Sn2In2STe4 (No. 164)
functional: r2SCAN+rVV10
remark: without LO-TO splitting
top zone-centre optical mode: 189 1/cm

SrLa2S2F4 (I4/mmm), -0.5% biaxial strain in the (001) plane
functional: HISS+SOC
calculated smallest direct gap: 3.029 eV
energy difference ΔE with respect to the unstrained lattice: 0.461 meV/atom
average in-plane stress (σ_xx + σ_yy)/2 (tensile > 0): -0.825 GPa

In2Ga2NSb3 (No. 8), at 3 GPa
functional: GGA-PBEsol
lowest zone-center optical phonon frequency (negative if imaginary): 29.99 1/cm

CaThBr6 (C2/m)
functional: r2SCAN+D3(BJ)
length of lattice vector a: 7.110 Å
lattice parameter b: 11.81 Å
unit-cell parameter c: 7.099 Å
theoretical density: 4.376 g cm⁻³
average nearest-neighbor distance: 2.846 Å
conventional unit-cell parameter β: 107.0 °

CaSc3 (No. 187)
functional: r2SCAN-L
D(E) averaged from about 0.2 eV below to about 0.2 eV above E_F: 1.840 states/eV per atom
mean Fermi velocity ⟨v_F⟩: 1.181 10⁵ m/s

InAl2PAs2 (No. 156), uniaxial strain ε = -1% along [0001]
functional: GGA-PBEsol
lowest zone-center optical phonon frequency (negative if imaginary): 45.89 1/cm
isotropic average of the lattice thermal conductivity tensor at 300 K: 17.54 W m-1 K-1
κ_lat ⊥ c at 300 K: 20.60 W m-1 K-1
phonon thermal conductivity along the c-axis at 300 K: 11.44 W m-1 K-1
isotropic average of the lattice thermal conductivity tensor at 300 K in the absence of isotopic disorder: 17.56 W m-1 K-1

BaCa2Bi2 (P-3m1)
functional: EV93
one-third of the trace of the high-frequency dielectric tensor: 8.793
polarization-averaged long-wavelength refractive index: 2.965

Ca2PBr (R-3m), on the lattice of Ca2PI
functional: PET-OMAD-S (machine-learned potential)
polycrystalline shear modulus in the Voigt-Reuss-Hill approximation: 14.02 GPa
E_VRH: 35.47 GPa
elastic modulus C11: 60.49 GPa
elastic modulus C12: 15.87 GPa
elastic modulus C13: 8.79 GPa
elastic modulus C33: 42.83 GPa